- an adlayer of NH2 on Si-terminated MnP-type RhSi(011) (axes b < a < c), 1.58 nm² cell: rev-vdW-DF2 (remark: not checked against measurements; the surface itself rearranges; at best metastable in rev-vdW-DF2; may be far too high, as forms that rebuild the surface were set aside) mean formation energy per adsorbate at 15.2 per nm², against NH<sub>3</sub>(g) and H<sub>2</sub>(g) 0.05 eV
- F-covered bixbyite In<sub>2</sub>O<sub>3</sub>(111) with 3.4 F atoms per nm², reaction InCl2* + F* → In vacancy + InFCl2(g) at a top In atom (originally bonded to 3 O and 3 F), 1.78 nm² cell: HSE06-D3(BJ)//r2SCAN+rVV10 (remark: not checked against measurements; a state may be metastable) energy cost of releasing the etch product from the surface into the gas phase 5.84 eV
- NaAg<sub>2</sub> [Fd-3m], r2SCAN structure: r2SCAN + spin-orbit coupling ρλ at constant λ 13.8 ×10⁻¹⁶ Ω m²
- ferroelectric LiTaO3 [R3c], Cu on Li's site: HSE06 (remark: this method missed its lab check on levels) FWHM at 300 K of the luminescence from hole capture by a centre of charge 0 0.71 eV
- H at an interstitial site in amorphous In-Ga-Zn oxide (In:Ga:Zn = 3:1:2 at. ratio), 168-atom sample no. 6: HSE06 (relaxed in HSE06) + transition-state theory with r2SCAN prefactors (remark: a learned potential made the glass; the activation energy is too high, to judge by measurements; the highest saddle's energy is only estimated; corrected for the glass's own relaxation) log10 of the defect diffusivity in cm²/s, charge +1, 100 °C -16.7, log10 of the defect diffusivity in cm²/s, charge +1, 200 °C -13.6, log10 of the defect diffusivity in cm²/s, charge +1, 300 °C -11.6, log10 of the defect diffusivity in cm²/s, charge +1, 400 °C -10.2
- IGZO [P2/m], nitrogen incorporated on the oxygen sublattice neighboring a missing indium atom, with its cations ordered, in its lowest form at each charge: HSE06 (remark: depends on the cell's size; one charge is only metastable; not checked against measurements) E(+2/+1) - E<sub>VBM</sub> 2.35 eV, pressure coefficient of the energy separation from the VBM up to the (+2/+1) level -52 meV/GPa, pressure coefficient of E<sub>C</sub> − ε(+2/+1) 75 meV/GPa
- α-cristobalite SiO<sub>2</sub>(101) slab with single (Q3) silanols at a coverage of 4.9 nm⁻², surface O atom (bonded to H, and to Ga of the adsorbate; accepting an H bond from O; 1.2 Å above the adsorbate-free surface's top heavy atom) beside reacted GaMe (split into GaHO (with OH from the slab, with no bond to the surface) and CH3 (on Si)), coverage 0.61 per nm²: r2SCAN ΔSCF on r2SCAN+rVV10 geometries (remark: its lab check passed, but had no case like this; other products may be lower) O 1s binding energy (referenced to the vacuum level of the adsorbate-free surface, calibrated to one measured line) 536.96 eV, ΔBE(O 1s) vs. the substrate peak -1.01 eV, initial-state term of ΔE<sub>B</sub>(O 1s) relative to the substrate line -0.85 eV, final-state relaxation term in BE(O 1s) − BE(substrate O 1s) -0.16 eV
- gas-phase reaction Bi(NEtMe)3 → BiH(NEtMe)2 + MeN=CHMe: PBE0-D3(BJ) (remark: not checked against measurements) ΔH‡_298K for a single step 179.5 kJ/mol, ΔS‡ (298 K, 1 bar), one step 1 J/(mol K)
- Ru(CH3CH)Cp(CO)2 adsorbed on Ru(10-15): RPBE//rev-vdW-DF2 (remark: the same calculation in rev-vdW-DF2 missed its lab check; some starts fell apart, so it may be short-lived) formation energy ΔE<sub>f</sub> with respect to solid ruthenium and gaseous CH<sub>4</sub>, H<sub>2</sub>O and H<sub>2</sub> 11.52 eV
- silicon nitride [P6<sub>3</sub>/m], β-Si3N4-type structure, in compression along [10-10], other stresses relaxed: r²SCAN lateral strain in the [0001] direction at 0.8% axial compression 0.1 %, lateral strain in the [0001] direction at 2% axial compression 0.2 %, lateral strain in the [0001] direction at 4% axial compression 0.5 %, lateral strain in the [0001] direction at 6% axial compression 0.8 %, lateral strain in the [0001] direction at 8% axial compression 1.2 %, lateral strain in the [0001] direction at 10% axial compression 1.6 %
- OH adsorbed on bare Rh(111), coverage 1.01 per nm², intact: r2SCAN+rVV10 net Bader charge of the adsorbate -0.50 e, adsorption-induced work function change -0.45 eV, absolute value of the Hirshfeld magnetic moment on the adsorbate 0.00 μB
- Mo(PF<sub>3</sub>)(a) → Mo(a) + PF<sub>3</sub>(a) on the (110) face of molybdenum: harmonic transition-state theory on r2SCAN+rVV10//rev-vdW-DF2 (remark: the same calculation in rev-vdW-DF2 missed its lab check on barriers; no saddle, as the path falls straight to the products) log10 of the forward rate constant in s⁻¹ at 200 °C 9.0, log10 of the forward rate constant in s⁻¹ at 300 °C 9.6, log10 of the forward rate constant in s⁻¹ at 400 °C 10.0, log10(k<sub>rev</sub>/s⁻¹) at 300 °C, per site at unit coverages 12.2
- (2×1)-reconstructed Si<sub>0.5</sub>Ge<sub>0.5</sub>(100) with each dimer atom capped by a single H, surface Ge atom (bonded to H and 2 Si, and to F of the adsorbate; level with the adsorbate-free surface's top heavy atom) beside reacted XeF2 (split into Xe (with no bond to the surface), F (on Si) and F (on Ge)), coverage 0.82 per nm²: HSE06 ΔSCF on r2SCAN+rVV10 geometries (remark: its lab check passed, but had no case like this; one random arrangement of the alloy; a 3p hole stands in for the 3d one; other products may be lower) Ge 3d5/2 binding energy (referenced to the vacuum level of the adsorbate-free surface, calibrated to one measured line) 34.75 eV, ΔBE(Ge 3d5/2) vs. the substrate peak 1.06 eV
- amorphous Si2N2O, one triplet O2 molecule, at one cell's lowest site, centred 2.42 Å from the nearest atom of the undisturbed glass, closest contact O to O 2.54 Å: r2SCAN+rVV10 (remark: not checked against measurements; a learned potential made the glass; the search can miss sites where the gas takes an electron or reacts) solution energy E<sub>sol</sub> (gas-phase reference, negative = bound) 0.30 eV, vibrational zero-point contribution to the solution energy E<sub>sol</sub> 0.05 eV
- bare W(110), ordered monolayer of the phosphonic acid C8H19O3P (R-PO(OH)2 → RPO3H* + ½ H2, R = octyl), 3.54 molecules per nm², 1 per cell: optB88-vdW on rev-vdW-DF2 geometries (remark: not checked against measurements) energy of reaction per attached molecule starting from the unfunctionalised substrate and the gas (negative if downhill) -3.62 eV
- gas-phase dissociative electron attachment e⁻ + SbH2(SMe) → SbH(SMe)⁻ + H: ωB97M-V//ωB97X-D3(BJ) (remark: not checked against measurements) thermochemical threshold at 0 K 1.16 eV
- electron-attachment-induced cleavage of vapor-phase GeClBr<sub>3</sub> into neutral GeBr<sub>3</sub> and the atomic chlorine anion: r2SCAN-D4//ωB97X-D3(BJ) (remark: not checked against measurements) thermochemical threshold at 0 K -0.03 eV
- TiN [Fm-3m], free-standing 1.21 nm diameter [110] nanowire, 36 atoms per repeat, as Ti18N18: RPBE on rescaled r2SCAN geometries DOS at E<sub>F</sub> 0.280 states/(eV atom)
- gas-phase dissociative electron attachment e⁻ + GeMe(OH)3 → Ge(OH)3⁻ + CH3: r2SCAN-D4//ωB97X-D3(BJ) (remark: not checked against measurements) thermochemical threshold at 0 K 0.82 eV
- bare CoO(100), reaction Co* + 2 Hhfac(g) → Co vacancy holding 2 H + Co(hfac)2(g) at a top Co atom (originally bonded to 5 O), 1.42 nm² cell: RPBE//r2SCAN+rVV10 (remark: r2SCAN+rVV10 missed its lab check on which materials etch; a structure isn't fully relaxed; another spin state is close in energy) overall reaction energy per atom removed -0.97 eV
- wet-chemical oxidation of the Ge-Ge bond in a GeF<sub>3</sub>-GeH<sub>3</sub> cluster representing germanium by aqueous HO<sub>2</sub>⁻, 3 further explicit waters, etchant at 1 mol/L, multistep oxidation: ωB97M-V/C-PCM//B3LYP-D4 (remark: this method missed its lab check; no saddle was found, so a constrained structure stands in for it; in ωB97M-V/SMD it lies below a neighboring minimum, so is no barrier from that side) Gibbs energy of activation Δ‡G for TS1 measured from the isolated reactants (formation of the Ge-O bond, 25 °C) 18.2 kJ/mol
- oxygen vacancy near the a-Al<sub>2</sub>O<sub>3</sub>/a-InGaZnO<sub>4</sub> interface, 5.1 Å into the amorphous Al2O3 from interface 2, total charge 0, reaction: the O vacancy + H2 → 2 H on its cations: HISS + transition-state theory with a kT/h prefactor (remark: one path at one site in one model; not checked against measurements) log₁₀ of the forward reaction rate (s⁻¹) including zero-point energy at 125 °C 5.0, log₁₀ of the forward reaction rate (s⁻¹) including zero-point energy at 400 °C 8.5, log10(k<sub>rev</sub>/s⁻¹) with zero-point energy correction at 125 °C -10.3, log10(k<sub>rev</sub>/s⁻¹) with zero-point energy correction at 400 °C -0.6
- gaseous Zn2(C8H18NO)2(Et)2 in the saturated vapor over solid Zn2(C8H18NO)2(Et)2 (C8H18NO has SMILES CC(CC(C)(C)[O-])N(C)C), molecular crystal, space group P-1, 1 formula unit per primitive cell: r2SCAN+rVV10//rev-vdW-DF2 (remark: the same calculation in rev-vdW-DF2 missed its lab check on differences between like compounds; melting and decomposition are ignored) mole fraction in the saturated vapor at a total pressure of 1 Torr 1
- zinc blende gallium antimonide [F-43m], interstitial titanium: DD-RSH-CAM (remark: an unsure finite-size correction; a lower state may be missing; a charge may not be stable; this method missed its lab check on levels) no-phonon line energy for electron trapping by the defect in charge state +2 0.74 eV, Franck–Condon shift for electron capture at charge +2 0.07 eV, free-to-bound emission peak (radiative electron capture, initial q = +2) 0.67 eV, emission bandwidth at 300 K for electron capture by a center of charge +2 0.14 eV
- amorphous mixed oxide of indium, gallium and zinc in the atomic proportions 3:2:1, O atom (bonded to 2 In and 1 Ga; to 2 In, 1 Ga and 1 Zn without the defect; 2.68 Å from the defect) at an O vacancy (charge +2; the missing O was bonded to 2 In and 1 Zn; nearest metals In at 2.3 Å, In at 2.6 Å, Zn at 2.8 Å, Ga at 2.9 Å and Ga at 3.4 Å): HSE06 on r2SCAN geometries (remark: such values missed their lab check; a learned potential made the glass; the sign means little, as η is near 1) ¹⁷O quadrupole coupling C_Q (eQV_zz/h) -4.10 MHz
- gaseous SiH3(SMe)⁻, doublet, in loosely held pieces, anion of: (methanethiolato)silane: ωB97X-D3(BJ) (remark: the ion is at best metastable) zero point energy (ZPE) 1.538 eV
- isolated neutral Co–Se atom pair, lowest electronic state found, spin-unrestricted: scalar-relativistic r2SCAN number of excess majority-spin electrons at a distance of 2 Å 3
- formation of the InF⁺/Cl⁻ ion pair in electron collisions with free InFCl molecules: PBE0-D3(BJ)//ωB97X-D3(BJ) (remark: not checked against measurements) thermochemical threshold at 0 K 8.19 eV
- SF4 adsorbed on hydroxylated anatase TiO2(001), with 4.7 terminal OH per nm², coverage 0.78 per nm², intact: RPBE-D3//r2SCAN+rVV10 (remark: not checked against measurements; the real surface's reconstruction is left out; at best metastable, as a reacted form is lower in r2SCAN+rVV10) adsorption energy, defined as E(adsorbate/surface) − E(surface) − E(free adsorbate) -0.45 eV
- Sn-doped rutile TiO<sub>2</sub> (1 Sn replacing Ti in 8 formula units), (001) film at -2% biaxial strain, space group C2/m, the ideal rutile cell's axes a ≤ b: GGA-PBEsol (remark: the same calculation in r2SCAN+rVV10 missed its lab check; functionals give different space groups; r2SCAN+rVV10 missed a lab check of how strain shifts anatase's soft mode; undoped rutile TiO2 comes out much too soft) soft-mode frequency ω<sub>s</sub> in the a direction 34 cm-1, ω<sub>soft</sub> (E ∥ b) 34 cm-1, soft TO mode frequency for E ∥ c 34 cm-1, proportion of the ionic dielectric response along a arising from the soft phonon 0.66, relative weight of the soft mode in the phonon part of the permittivity (E ∥ b) 0.66, soft-mode fraction of the ionic dielectric constant along c 0.32
- Ga-Zn-O in the amorphous phase (Ga:Zn at. ratio 1:1), Ga atom (neighbours O at 1.78, 1.83 and 1.87 Å; nearest metal Ga at 2.83 Å; 2.29 Å from the defect) at an O vacancy holding one H (charge 0; as H on metal; the missing O was bonded to 2 Ga and 1 Zn; nearest metals Zn at 1.9 Å, Ga at 1.9 Å, Ga at 2.3 Å, Zn at 3.3 Å and Ga at 3.3 Å): HSE06 on r2SCAN geometries (remark: not checked against measurements; a learned potential made the glass; this method's Ga and In couplings were 30 to 70% too small in two measured radicals; the isotropic part lacks core polarization; this form is never the stable one in HSE06) ⁶⁹Ga Fermi-contact hyperfine constant 523 MHz, ⁶⁹Ga principal hyperfine coupling (smallest in magnitude) 471 MHz, intermediate-magnitude principal value of the ⁶⁹Ga hyperfine tensor 473 MHz, largest-magnitude ⁶⁹Ga A-tensor principal component 626 MHz
- C [Fd-3m], vacancy of C, net spin 1 μB at charge +1 and 0 μB at charge 0: DD-r2SCAN (remark: the spin is unsure; may be a broken-symmetry spin state; such barriers missed their lab check, and real ones can be far lower) ΔE<sub>b</sub> for hole capture, q = 0 (classical, from potential energy curves along the configuration coordinate) 0.73 eV, hole capture barrier from Marcus theory (initial charge state 0) 0.74 eV